DFT results

MgYAgCu (F-43m)
functional: RPA@r²SCAN
ΔH_f: -0.2 eV per atom

Na2AgNbO4 (I-42m)
functional: DFT-HSE06
lowest zone-centre optic mode frequency (negative when imaginary): 50.55 cm⁻¹

RuPt2AgAl2 (P-4m2)
functional: DFT-r2SCAN
ΔH_f: -0.2 eV per atom

Ga2Al4P3N3 (P3m1)
functional: DFT-PBEsol
remark: without LO-TO splitting
highest-frequency Γ mode without LO–TO splitting: 703 cm⁻¹

ordered LiBeP0.5Sb0.5 (P4mm)
functional: PET-OMat-S (machine-learned potential)
remark: without LO-TO splitting
highest-frequency Γ mode without LO–TO splitting: 521 cm⁻¹

Tl4O4Cl2IBr (Fmm2)
functional: rev-vdW-DF2
calculated electronic band gap: 0.3 eV

zinc-blende GeC (F-43m)
functional: GFN1-xTB (tight binding)
V/N: 12 Å³/atom

Ca4PI5 (C2/m)
functional: DD-RSH-CAM
calculated smallest valence-to-conduction band gap at the same k-point: 3.720 eV

RbBaSb (F-43m)
functional: DFT-PBEsol
remark: without LO-TO splitting
highest-frequency Γ mode without LO–TO splitting: 97 cm⁻¹

InSnO2 (R-3m)
functional: SOGGA
calculated electronic band gap: 0.0 eV

CsBH4 (F-43m)
functional: TASK
calculated electronic band gap: 8.1 eV

Ba2Se2S (P-1)
functional: DFT-PBEsol
hole effective mass (harmonic mean over directions): 1.028 m0
Voigt–Reuss–Hill shear modulus: 15.15 GPa
VRH Young's modulus: 40.28 GPa
largest normal-mode wavenumber at the simulation cell's Brillouin-zone center: 249.1 cm⁻¹
VRH Poisson's ratio: 0.330
polycrystalline longitudinal elastic wave velocity v_l: 3.495 km s⁻¹

In4Al3Sb6As (R3m)
functional: DFT-PBEsol
V/N: 31 Å³/atom

AgTlGeF6 (P312)
functional: r²SCAN+SOC
ΔH_f: -2.2 eV per atom

LaMg2Cu2 (I4/mmm)
functional: DFT-HSE06
lowest zone-centre optic mode frequency (negative when imaginary): 100.9 cm⁻¹

Rb2Li2OBr2 (I4/mmm)
functional: DFT-r2SCAN
CBM effective mass: 0.40 m0